[r2SCAN+SOC] Ca3Hf3Sb2P4 (P-1): electronic density of states near the Fermi level (within about 0.4 eV) = 0.163 states/eV per atom
[HISS+SOC] Hf2Ta3WC6 (P-3m1): electronic density of states near the Fermi level (within about 0.4 eV) = 0.236 states/eV per atom
[SCAN] Ti3Mo2Ge3C8 (P3m1), on the lattice of Ti3Mo2Si3C8: electronic density of states near the Fermi level (within about 0.4 eV) = 0.284 states/eV per atom
[TM] NbZnPt2 (P4/mmm): electronic density of states near the Fermi level (within about 0.4 eV) = 0.866 states/eV per atom, mixing energy relative to NbPt and ZnPt in the P4/mmm structure = 259.2 meV atom⁻¹
[r2SCAN meta-GGA] Ta2Mo4C3N3 (P3m1): electronic density of states near the Fermi level (within about 0.4 eV) = 0.368 states/eV per atom
[r2SCAN meta-GGA] Ta8AlGaGe2 (P422), -2.4% biaxial strain in the (001) plane: electronic density of states near the Fermi level (within about 0.4 eV) = 0.518 states/eV per atom, ΔE vs. the undeformed cell = 21.70 meV atom⁻¹, ⟨σ∥⟩ (tension positive) = -8.633 GPa
[HSE06 hybrid DFT] CrNi5 (Cmmm): electronic density of states near the Fermi level (within about 0.4 eV) = 0.354 states/eV per atom, near-EF spin polarization = -26.43 %, maximum atom-resolved spin moment = 3.311 μ_B
[DFT (PBEsol)] HfTiGe (Ima2): electronic density of states near the Fermi level (within about 0.4 eV) = 0.575 states/eV per atom, shear modulus (VRH average) = 97.27 GPa, VRH Young's modulus = 236.9 GPa, maximum zone-centre phonon frequency ω_max of the modelled cell = 300.6 cm-1, mixing energy relative to Hf2Ge and Ti2Ge in the I4/mcm structure = 25.92 meV atom⁻¹, Poisson's ratio νH in the Hill approximation = 0.218